[r2SCAN-D4//rev-vdW-DF2] gaseous Zn2(C10H24N3O)2(Me)2 in the saturated vapor over solid Zn2(C10H24N3O)2(Me)2 (C10H24N3O has SMILES CN(C)CC([O-])(CN(C)C)CN(C)C), crystalline molecular solid, P21/c symmetry, primitive-cell Z = 2 (remark: the same calculation in rev-vdW-DF2 missed its lab check on differences between like compounds; melting and decomposition are ignored; this method overstates metal-organics' vapor pressures, on average over tenfold): mol. frac. at temp. where VP is 1 Torr = 0.98
[r2SCAN+rVV10//rev-vdW-DF2] gaseous Mo4F20 in the saturated vapor over solid Mo4F20, C2/m phase, molecular solid, 1 formula unit in each primitive cell (remark: the same calculation in rev-vdW-DF2 missed its lab check on differences between like compounds; melting and decomposition are ignored; the crystal's vibrations may need more k-points; a very soft mode may overstate the entropy and pressure): mol. frac. at temp. where VP is 1 Torr = 1
[r2SCAN+rVV10//rev-vdW-DF2] gaseous In2(C6H12NO)2(Me)4 in the saturated vapor over solid In2(C6H12NO)2(Me)4 (C6H12NO has SMILES CC([O-])=NC(C)(C)C), molecular crystal, space group P-1, hypothetical packing copied from the Al analogue (remark: the same calculation in rev-vdW-DF2 missed its lab check on differences between like compounds; melting and decomposition are ignored): mol. frac. at temp. where VP is 1 Torr = 0.50
[r2SCAN-D4//rev-vdW-DF2] gaseous Ti2(C6H15NSi)2(NMe2)4 in the saturated vapor over solid Ti2(C6H15NSi)2(NMe2)4 (C6H15NSi has SMILES CC[Si]([N-2])(CC)CC), crystalline molecular solid, P21/c symmetry, primitive-cell Z = 2 (remark: the same calculation in rev-vdW-DF2 missed its lab check on differences between like compounds; melting and decomposition are ignored; this method overstates metal-organics' vapor pressures, on average over tenfold): mol. frac. at temp. where VP is 1 Torr = 1
[r2SCAN+rVV10//rev-vdW-DF2] gaseous BiI3 in the saturated vapor over solid BiI3, structure: layered, space group: R-3, formula units per primitive cell: 2 (remark: the same calculation in rev-vdW-DF2 missed its lab check on differences between like compounds; melting and decomposition are ignored): mol. frac. at temp. where VP is 1 Torr = 1
[PBE0-D4//rev-vdW-DF2] gaseous ZnC7H16O in the saturated vapor over solid Zn4(OCH2tBu)4(Et)4, crystalline molecular solid, P42/n symmetry, primitive-cell Z = 2 (remark: the same calculation in rev-vdW-DF2 missed its lab check on differences between like compounds; melting and decomposition are ignored; this method overstates metal-organics' vapor pressures, on average over tenfold; a very soft mode may overstate the entropy and pressure): mol. frac. at temp. where VP is 1 Torr = 0.0086
[PBE0-D4//rev-vdW-DF2] gaseous ZnC9H21NO in the saturated vapor over solid Zn2(C7H16NO)2(Et)2 (C7H16NO has SMILES CN(C)CCC(C)(C)[O-]), crystalline molecular solid, P21/c symmetry, primitive-cell Z = 2 (remark: the same calculation in rev-vdW-DF2 missed its lab check on differences between like compounds; melting and decomposition are ignored; this method overstates metal-organics' vapor pressures, on average over tenfold): mol. frac. at temp. where VP is 1 Torr = 6.8e-07
[rev-vdW-DF2] gaseous Ta2Cl10 in the saturated vapor over solid Ta2Cl10, crystalline molecular solid, C2/m symmetry, primitive-cell Z = 3 (remark: this method missed its lab check on differences between like compounds; melting and decomposition are ignored; this functional's sublimation energies depend on the pseudopotentials): mol. frac. at temp. where VP is 1 Torr = 0.00011
[PBE0-D4//rev-vdW-DF2] gaseous TaBr5 in the saturated vapor over solid Ta2Br10, crystalline molecular solid, C2/m symmetry, primitive-cell Z = 3 (remark: the same calculation in rev-vdW-DF2 missed its lab check on differences between like compounds; melting and decomposition are ignored): mol. frac. at temp. where VP is 1 Torr = 1
[PBE0-D4//rev-vdW-DF2] gaseous CoC4O4 in the saturated vapor over solid Co2(CO)8, crystalline molecular solid, P21/m symmetry, primitive-cell Z = 4 (remark: the same calculation in rev-vdW-DF2 missed its lab check on differences between like compounds; melting and decomposition are ignored; this method overstates metal-organics' vapor pressures, on average over tenfold): mol. frac. at temp. where VP is 1 Torr = 0.00027
[PBE0-D4//rev-vdW-DF2] gaseous GaC4Cl2H10N in the saturated vapor over solid Ga2(NHtBu)2Cl4, crystalline molecular solid, P21/c symmetry, primitive-cell Z = 2 (remark: the same calculation in rev-vdW-DF2 missed its lab check on differences between like compounds; melting and decomposition are ignored; this method overstates metal-organics' vapor pressures, on average over tenfold; a very soft mode may overstate the entropy and pressure): mol. frac. at temp. where VP is 1 Torr = 3.8e-09
[r2SCAN-D4//rev-vdW-DF2] gaseous Cd2(S2CNEt2)4 in the saturated vapor over solid Cd2(S2CNEt2)4, crystalline molecular solid, P21/c symmetry, primitive-cell Z = 2 (remark: the same calculation in rev-vdW-DF2 missed its lab check on differences between like compounds; melting and decomposition are ignored; this method overstates metal-organics' vapor pressures, on average over tenfold): mol. frac. at temp. where VP is 1 Torr = 0.00057